{"compound": "a regular C-C bond near the interface of SiO2 on the polar faces of 4H-SiC (model 4)", "system": "1.1 Å into the 4H-SiC from interface 1, the Si face, (0001), of 4H-SiC against SiO2, total charge +1, reaction: among the atoms of C-H-C, a step that breaks C-H and forms C-C and O-H", "method": "hybrid DFT (HSE06)", "remark": "one path at one site in one model; the products have a lower arrangement; not checked against measurements", "reaction energy, ΔE [eV]": 0.13}
{"compound": "O vacancy near the interface of SiO2 on the polar faces of GaN", "system": "1.2 Å into the amorphous SiO2 from interface 1, the Ga face, (0001), of GaN against SiO2, total charge 0, reaction: the O vacancy + H2 → 2 H on its cations", "method": "DFT (r2SCAN)", "remark": "one path at one site in one model; not checked against measurements", "reaction energy, ΔE [eV]": -0.88}